Compound & Symmetry & System & Method & Dopant acceptor level above the valence-band top [eV] & Defect's deepest level, from the nearer band edge [eV] \\
\hline
triclinic BPSe$_2$S$_2$ & P1 & B-site Be & r2SCAN+rVV10, against HSE06's band edges & 0.50 & 0.50 \\